Computed values

crystal	symmetry	method	result
Sc3Se2	Pnma	r2SCAN	mean Bader charge (Sc) 1.17 e; mean Bader charge (Se) -1.75 e
RbMnSe2	I-4m2	r2SCAN+rVV10	plasma frequency 2.32 eV; rms Fermi velocity 3.71 ×10⁵ m/s; resistivity times mean free path 35.0 ×10⁻¹⁶ Ω m²; lowest plasma frequency 1.31 eV; highest plasma frequency 2.68 eV; resistivity times mean free path along best axis 26.1 ×10⁻¹⁶ Ω m²
Sc3Mg4Pd4	Immm	r2SCAN	mean Bader basin volume (Sc) 12.3 Å³; mean Bader basin volume (Mg) 7.8 Å³; mean Bader basin volume (Pd) 35.4 Å³
V2Pd8Cu	Immm	r2SCAN	mean Bader basin volume (V) 9.5 Å³; mean Bader basin volume (Pd) 16.5 Å³; mean Bader basin volume (Cu) 11.4 Å³
ZnSb2	P43212	HSE06	calculated band gap 1.35 eV
Ti3Cu2Au2	I4/mmm	r2SCAN	shear modulus 71.0 GPa; Young's modulus 185 GPa; Poisson ratio 0.30; density 10.3 g/cm³; hydrostatic bulk modulus 157 GPa; universal anisotropy index 1.1
Pt12Cu3Ga	P4/mmm	r2SCAN	interband ε2 (3 eV) 11; interband ε2 (5 eV) 5.0
TiZn2Si	P4/mmm	r2SCAN	resistivity times mean free path along worst axis 18.8 ×10⁻¹⁶ Ω m²